DFT results

Within r2SCAN, Rb2AcYS4 (rubidium actinium yttrium sulfide) (P2/m) is found to have an average S-site bond length (6 nearest neighbors) of 3.142 Å.
Sr2YAgS4 (strontium yttrium silver sulfide) (P2/m) was studied in r2SCAN, where its average S-site bond length (6 nearest neighbors) equals 2.902 Å.
Pb4SnS5 (C2/m) was studied in HSE06, where its average S-site bond length (6 nearest neighbors) equals 2.970 Å.
Within PBEsol, MgSn2HgS4 (P2/m) is found to have an average S-site bond length (6 nearest neighbors) of 2.779 Å.